First-principles data

Formula  Space group  Method  Enthalpy of formation [eV per atom]  expt.
Ca$_2$LaCu$_6$  Imma, No. 74  r²SCAN  -0.11  -
Ta$_7$W$_5$  P4/mmm, No. 123  r²SCAN  -0.09  -
Ca$_4$Ta$_2$O$_9$  P$\bar{3}$c1, No. 165  r2SCAN+rVV10  -3.37  -
double perovskite Ba$_2$InSbO$_6$  -  r2SCANh  -2.42  -
Ho$_6$TaO$_{12}$  R$\bar{3}$, No. 148  r²SCAN  -3.71  -
In$_2$Te$_2$S  Imm2, No. 44  r2SCAN+rVV10  -0.49  -
HgIn4P4S  I-4  r²SCAN  -0.34  -
sapphire (aluminum oxide)  -  PBE0  -3.17  formation enthalpy -1675.7 kJ/mol (α)
Ba4Ag2O7  P21/c  r2SCAN+U  -2.01  -
Tl3TaS4  I-43m  r²SCAN  -0.82  -
Heusler ScPd2In  Fm-3m  r²SCAN  -0.88  -
Sc3HfO  Pm-3m  PBEsol  -1.14  -
SrCa$_3$O$_4$  Pm$\bar{3}$m, No. 221  r²SCAN  -3.11  -
SbI$_3$Br$_2$Cl$_6$  P$\bar{1}$, No. 2  optB86b-vdW  -0.48  -
SrBiVO5  P-1  r²SCAN  -2.53  -
IrPSe4  P2/m  r2SCAN+rVV10  -0.29  -
CaBiSe$_2$Br  C2/m, No. 12  r²SCAN  -1.35  -
MgSiAsP  I2$_1$2$_1$2$_1$, No. 24  r²SCAN  -0.47  -
germanium ditelluride  P$\bar{3}$m1, No. 164  optB86b-vdW  0.01  -
SrLaBi  I4/mmm, No. 139  r²SCAN  -0.94  -
Fe$_2$Ni$_3$  C2/m, No. 12  r²SCAN  -0.07  -
Li5Cu2Fe5O12  C2  r2SCAN+U  -1.72  -
silicon monoselenide  Cmcm, No. 63  B3LYP  -0.34  -
Y$_{12}$Ni$_6$Pb  Im$\bar{3}$, No. 204  r²SCAN  -0.37  -
BaRe$_2$O$_8$·H$_2$O  P$\bar{1}$, No. 2  r2SCANh  -1.93  -
Hf2Zr3Ge2Sb2  Cmcm  r2SCAN+rVV10  -0.85  -
LiCrP2O7  C2  r2SCAN+U  -2.53  -
LiLa$_2$Sn$_6$  Cmmm, No. 65  r²SCAN  -0.55  -
Ca2InTaO6  P21/c  PBEsol  -2.78  -
Mg$_3$HgTe$_4$  P$\bar{4}$3m, No. 215  r2SCAN+rVV10  -0.80  -
Ti$_5$Tl  R32, No. 155  r²SCAN  0.02  -
BaAu$_3$Si  P4/nmm, No. 129  r²SCAN  -0.61  -